{"compound": "gaseous CrOF3", "system": "name: trifluorooxochromium", "method": "ωB97X-D3(BJ)", "Hirshfeld charge on the Cr atom [e]": 0.89, "Hirshfeld charge on the O atom [e]": -0.21, "least positive Hirshfeld charge on one F atom [e]": -0.23, "most positive Hirshfeld charge on one F atom [e]": -0.22, "Hirshfeld spin population on the Cr atom": 0.96, "Hirshfeld spin population on the O atom": -0.11}
{"compound": "gaseous CrOF3⁻", "system": "triplet, anion of: trifluorooxochromium", "method": "ωB97X-D3(BJ)", "Hirshfeld charge on the Cr atom [e]": 0.62, "Hirshfeld charge on the O atom [e]": -0.46, "Hirshfeld charge on each F atom [e]": -0.39, "Hirshfeld spin population on the Cr atom": 1.87, "Hirshfeld spin population on the O atom": -0.05, "Hirshfeld spin population on each F atom": 0.06}
{"compound": "gaseous CrO2⁻", "system": "quartet, anion of: chromium dioxide", "method": "ωB97X-D3(BJ)", "Hirshfeld charge on the Cr atom [e]": 0.21, "Hirshfeld charge on each O atom [e]": -0.61, "Hirshfeld spin population on the Cr atom": 3.17, "Hirshfeld spin population on each O atom": -0.08}
{"compound": "gaseous CrF3⁻", "system": "quintet, anion of: chromium trifluoride", "method": "ωB97X-D3(BJ)", "Hirshfeld charge on the Cr atom [e]": 0.41, "least positive Hirshfeld charge on one F atom [e]": -0.47, "most positive Hirshfeld charge on one F atom [e]": -0.46, "Hirshfeld spin population on the Cr atom": 3.79, "Hirshfeld spin population on each F atom": 0.07}
{"compound": "gaseous CrO2Cl(NH2)⁺", "system": "doublet, cation of: amidochlorodioxochromium", "method": "ωB97X-D3(BJ)", "Hirshfeld charge on the Cr atom [e]": 0.83, "Hirshfeld charge on each O atom [e]": -0.15, "Hirshfeld charge on the Cl atom [e]": 0.04, "Hirshfeld charge on the amido ligand [e]": 0.43, "Hirshfeld spin population on the Cr atom": -0.14, "Hirshfeld spin population on each O atom": 0.06}
{"compound": "gaseous CrO2", "system": "name: chromium dioxide", "method": "ωB97X-D3(BJ)", "Hirshfeld charge on the Cr atom [e]": 0.87, "Hirshfeld charge on each O atom [e]": -0.43, "Hirshfeld spin population on the Cr atom": 2.13, "Hirshfeld spin population on each O atom": -0.07}
{"compound": "gaseous Cr(CO)4⁻", "system": "doublet, anion of: tetracarbonylchromium", "method": "ωB97X-D3(BJ)", "Hirshfeld charge on the Cr atom [e]": 0.14, "least positive Hirshfeld charge on one carbonyl ligand [e]": -0.29, "most positive Hirshfeld charge on one carbonyl ligand [e]": -0.28, "Hirshfeld spin population on the Cr atom": 0.53, "lowest Hirshfeld spin population on one carbonyl ligand": -0.04, "highest Hirshfeld spin population on one carbonyl ligand": 0.25}
{"compound": "gaseous CrO2Br⁻", "system": "triplet, anion of: bromodioxochromium", "method": "ωB97X-D3(BJ)", "Hirshfeld charge on the Cr atom [e]": 0.46, "Hirshfeld charge on each O atom [e]": -0.52, "Hirshfeld charge on the Br atom [e]": -0.43, "Hirshfeld spin population on the Cr atom": 2.05, "Hirshfeld spin population on each O atom": -0.05, "Hirshfeld spin population on the Br atom": 0.05}
{"compound": "gaseous Cr(acac)⁺", "system": "quintet, cation of: (acetylacetonato)chromium", "method": "ωB97X-D3(BJ)", "Hirshfeld charge on the Cr atom [e]": 0.90, "Hirshfeld charge on the acetylacetonato ligand [e]": 0.10, "Hirshfeld spin population on the Cr atom": 3.87, "Hirshfeld spin population on the acetylacetonato ligand": 0.13}
{"compound": "gaseous Cr(acac)2⁻", "system": "quartet, anion of: bis(acetylacetonato)chromium", "method": "ωB97X-D3(BJ)", "Hirshfeld charge on the Cr atom [e]": 0.48, "least positive Hirshfeld charge on one acetylacetonato ligand [e]": -1.03, "most positive Hirshfeld charge on one acetylacetonato ligand [e]": -0.45, "Hirshfeld spin population on the Cr atom": 3.64, "lowest Hirshfeld spin population on one acetylacetonato ligand": -0.76, "highest Hirshfeld spin population on one acetylacetonato ligand": 0.13}